a-Ta2O5 with an OH site density of 4.7 sites/nm², MoCl5 adsorbed on a full inhibitor layer of ethanol (bound by EtOH + OH* → C2H5O* + H2O; 4.7 per nm²), less one molecule per cell,, 1.27 nm² cell by r2SCAN+rVV10 (remark: it binds more strongly between the inhibitors; one patch of a glass that a learned potential made; the slab has a lower form) => shortest distance from the molecule's Cl to the surface's H 1.91 Å, shortest distance from the molecule's Mo to an inhibitor's O 2.11 Å, height of the precursor's Mo above the undisturbed layer's top heavy atom 0.0 Å, net Bader charge of the adsorbed molecule -0.21 e
amorphous SiO2 with 4.1 OH per nm², MoO2Cl2 adsorbed on a full inhibitor layer of (diethylamino)trimethylsilane (bound by SiMe3(NEt2) + H* → SiC3H9* + C4H11N; 2.8 per nm²), less one molecule per cell,, 1.45 nm² cell by r2SCAN+rVV10 (remark: one patch of a glass that a learned potential made; the slab has a lower form) => shortest distance from the molecule's Cl to the surface's H 2.59 Å, shortest distance from the molecule's Mo to the surface's O 2.45 Å, height of the precursor's Mo above the undisturbed layer's top heavy atom 0.3 Å, net Bader charge of the adsorbed molecule -0.05 e
amorphous Al2O3 with 7.2 OH per nm², MoO2Cl2 adsorbed on a full inhibitor layer of 2,2,6,6-tetramethyl-3,5-heptanedione (enol) (bound by Hthd + OH* → C11H19O2* + H2O; 1.8 per nm²), less one molecule per cell,, 1.11 nm² cell by r2SCAN+rVV10 (remark: one patch of a glass that a learned potential made; the slab has a lower form) => shortest distance from the molecule's Cl to the surface's H 2.34 Å, shortest distance from the molecule's O to the surface's H 1.88 Å, shortest distance from the molecule's Mo to the surface's O 2.09 Å, height of the precursor's Mo above the undisturbed layer's top heavy atom -2.3 Å, net Bader charge of the adsorbed molecule -0.21 e
amorphous MoO3 with 4.1 OH per nm² (a model of molybdenum's native oxide), HfCl4 adsorbed on a full inhibitor layer of butylphosphonic acid (bound by BuPO3H2 + OH* → PC4H10O3* + H2O; 3.4 per nm²), 1.46 nm² cell by r2SCAN+rVV10 (remark: a structure isn't fully relaxed; one patch of a glass that a learned potential made) => shortest distance from the molecule's Cl to the surface's H 2.05 Å, shortest distance from the molecule's Hf to an inhibitor's O 2.09 Å, height of the precursor's Hf above the undisturbed layer's top heavy atom -1.8 Å, net Bader charge of the adsorbed molecule -0.07 e
amorphous Si3N4, surface groups: 4.3 NH2/nm² + 4.3 NH/nm², MoCl5 adsorbed on a full inhibitor layer of methanesulfonic acid (bound by MeSO3H + NH2* → CH3SO3* + NH3; 3.4 per nm²), less one molecule per cell,, 1.16 nm² cell by r2SCAN+rVV10 (remark: one patch of a glass that a learned potential made; the slab has a lower form) => shortest distance from the molecule's Cl to the surface's H 2.52 Å, shortest distance from the molecule's Mo to an inhibitor's O 2.22 Å, height of the precursor's Mo above the undisturbed layer's top heavy atom 0.5 Å, net Bader charge of the adsorbed molecule -0.13 e
a-TiO2 with an OH site density of 4.1 sites/nm², HfCl4 adsorbed on a full inhibitor layer of acetylacetone (enol) (bound by Hacac + OH* → C5H7O2* + H2O; 2.0 per nm²), 1.46 nm² cell by r2SCAN+rVV10 (remark: one patch of a glass that a learned potential made) => shortest distance from the molecule's Cl to the surface's H 2.05 Å, shortest distance from the molecule's Hf to an inhibitor's O 2.30 Å, shortest distance from the molecule's Hf to the surface's O 2.15 Å, height of the precursor's Hf above the undisturbed layer's top heavy atom -1.9 Å, net Bader charge of the adsorbed molecule -0.11 e
a-HfO2 with an OH site density of 6.7 sites/nm², HfCl4 adsorbed on a full inhibitor layer of acetylacetone (enol) (bound by Hacac + OH* → C5H7O2* + H2O; 3.3 per nm²), 1.19 nm² cell by r2SCAN+rVV10 (remark: one patch of a glass that a learned potential made; the adsorbed precursor has a lower state, perhaps behind a barrier) => shortest distance from the molecule's Cl to the surface's H 2.27 Å, shortest distance from the molecule's Hf to an inhibitor's C 2.65 Å, height of the precursor's Hf above the undisturbed layer's top heavy atom 1.1 Å, net Bader charge of the adsorbed molecule -0.09 e
amorphous Si2N2O surface model with NH2, OH and NH groups at respective areal densities of 1.7, 3.4 and 3.4 nm⁻², MoCl5 adsorbed on a full inhibitor layer of (dimethylamino)trimethylsilane (bound by SiMe3(NMe2) + H* → SiC3H9* + C2H7N; 2.5 per nm²), less one molecule per cell,, 1.18 nm² cell by r2SCAN+rVV10 (remark: one patch of a glass that a learned potential made; the slab has a lower form) => shortest distance from the molecule's Cl to the surface's H 2.79 Å, height of the precursor's Mo above the undisturbed layer's top heavy atom 0.6 Å, net Bader charge of the adsorbed molecule -0.25 e